Crystal  Space group  Case  Method  Remark  Result  measured
Ag7Cu  I4/mmm, No. 139  neutral interstitial O (O_i), 32-atom supercell, Ag-rich conditions  r2SCAN+rVV10  doubtful  formation energy -0.11 eV  -
ZnN6  P1, No. 1  neutral interstitial Ag (Ag_i), 28 atoms/cell  TASK  -  net spin magnetization integrated over the cell 1 Bohr magnetons; maximum spin magnetic moment on a single atom 0.192 Bohr magnetons  -
K2TlCl3  Immm, No. 71  (0 0 1) face, t_film = 13.3 Å  HSE06 hybrid DFT  -  calculated lowest direct band-gap energy E_dir 4.827 eV  -
MgPt3  Pm-3m, No. 221  (3 1 1) face, t_film = 10.6 Å  r2SCAN meta-GGA  -  mean nearest-neighbour (NN) spacing 2.706 Å; film thickness t from the outermost nuclear positions 9.419 Å; minimum interatomic distance 2.670 Å  -
LaCoPdP2  P4/nmm  (110) surface, 6.2 Å film  r2SCAN+rVV10  -  density of states N(E) averaged over approximately E_F ± 0.2 eV 0.642 states/eV per atom  -
IrIn2BiO8  Cmmm, No. 65  (0 1 0) face, t_film = 10.4 Å  HSE06 hybrid DFT  not the ground state  mean nearest-neighbour (NN) spacing 2.002 Å; film thickness t from the outermost nuclear positions 9.483 Å; minimum interatomic distance 1.890 Å  -
LiTlSe2  I-42d  -  r2SCAN meta-GGA  -  volume 27.3 Å³ per atom  -
YBiV2O8  I-4m2, No. 119  (1 0 0) face, t_film = 10.8 Å  DFT-LDA  doubtful: it includes the strain energy of another functional's geometry  surface formation energy 0.58 J/m^2  -
Ta3C2N  Ama2, No. 40  -  r2SCAN meta-GGA  -  density of states N(E) averaged over approximately E_F ± 0.4 eV 0.402 states/eV per atom; formation energy referenced to the P-62m phases of TaN and TaC -41.12 meV/atom  -
CaAuBiSe3  P2_1/m, No. 11  (0 1 0) face, t_film = 8.1 Å  SCAN+rVV10  -  calculated lowest direct band-gap energy E_dir 1.309 eV  -
WCr  -  (001) film, about 13 Å thick ({110} on the underlying cubic axes)  HSE06 hybrid DFT  -  work function φ 4.96 eV  -
BaY2O4  Fd-3m, No. 227  -  SevenNet-0 (machine-learned potential)  -  arithmetic mean of the Voigt and Reuss shear moduli 29.38 GPa; VRH Young's modulus 80.28 GPa; elastic modulus C11 119.7 GPa; elastic modulus C12 90.13 GPa; elastic modulus C44 46.45 GPa; Poisson's ratio (Voigt–Reuss–Hill average) 0.366  BaY2O4 (orthorhombic, Pnma): Young's modulus = 108 GPa